Q: What does r²SCAN on HSE06 geometries give for Al on Zr's site next to C on O's site in monoclinic ZrO2 in P21/c (charge 0, spin 1/2, on the O site with 3 Zr at a mean 2.09 Å, about C1 symmetry, nucleus: Zr with 7 O at 2.03 to 2.34 Å, 3.31 Å from the atom with the most spin) (remark: this charge is never the stable one; the isotropic part is numerically unsure by about 3 MHz; the isotropic part lacks core polarization; in a test radical the isotropic part was over 25% off the all-electron value)?
A: The isotropic component of the ⁹¹Zr hyperfine tensor is -7.82 MHz.